First-principles data

- Nb2Rh (space group I4/mcm), (100) surface, 12.4 Å film: SevenNet-0 (machine-learned potential) surface energy 2.15 J/m2
- lanthanum zirconium telluride (LaZrTe3) (space group C2/m, #12), (100) facet, 12.6 Å thick film: DFT-HSE06 (remark: doubtful: it includes the strain energy of another functional's geometry) surface energy 0.27 J/m2
- La3Cu4P4O2 (space group I4/mmm), (101) surface, 3.9 Å film: DFT-PBEsol surface energy 1.09 J/m2
- nickel zirconium germanide (Ni2ZrGe2) (space group P4/nmm, #129), (100) facet, 7.6 Å thick film: DFT-HSE06 (remark: doubtful: it includes the strain energy of another functional's geometry) surface energy 1.63 J/m2